Calculated properties

[HSE] TiAgCu4 (space group F-43m, #216), +1.5% shear deformation between [001] and [110]: computed band gap Eg = 0.00 eV
[LDA] Pb2TeBr2 (space group R-3m, #166), lattice fixed to that of Pb2SeBr2: lowest ω_opt(Γ) (< 0 if imaginary) = 52.24 cm^-1